Simulation summary

| Compound | Case | Method | Remark | Result |
|---|---|---|---|---|
| O3≡Si• dangling bond near the SiO2/Si(110) interface | 4.3 Å into the amorphous SiO2 from interface 2, total charge 0, reaction: Si• + H2 → Si-H + H | HISS | one path at one site in one model; the same calculation in HSE06 missed its lab check | energy of the transition state relative to the neutral dangling bond alone and H2 in the gas 0.58 eV; reaction energy from separated reactants to separated products 0.20 eV |
| a Ge dangling bond (backed by three O) near the interface of nitrided GeO2 on Ge(001) | 5.1 Å into the amorphous GeO2 from interface 1, total charge 0, reaction: Ge• + H2 → Ge-H + H | LC-ωPBE | one path at one site in one model; a doubtful saddle; no saddle lies above both ends; not checked against measurements | energy of the transition state relative to the neutral dangling bond alone and H2 in the gas 0.94 eV |
| dangling bond of C3≡Si• type near the SiO2 interface with both polar faces of 4H-SiC (model 3) | 0.6 Å into the 4H-SiC from interface 1, the Si face, (0001), of 4H-SiC against SiO2, total charge 0, reaction: Si• + H2 → Si-H + H | RPBE | one path at one site in one model; the released atom ends up bonded, not free; the same calculation in HSE06 missed its lab check | energy of the transition state relative to the neutral dangling bond alone and H2 in the gas 0.85 eV; energy of the final state relative to the neutral dangling bond alone and H2 in the gas -1.00 eV; reaction energy from separated reactants to separated products 0.88 eV |
| trivalent silicon defect bonded to three Si atoms near the interface of HfO2/SiO2 on Si(001) | 0.6 Å into the Si from interface 4, the lower (001) face of Si against SiO2, total charge 0, reaction: Si• + H2 → Si-H + H | HISS | one path at one site in one model; the released atom ends up bonded, not free; an end point may not be fully relaxed; more than one step, with one saddle converged; the same calculation in HSE06 missed its lab check | energy of the transition state relative to the neutral dangling bond alone and H2 in the gas 1.36 eV |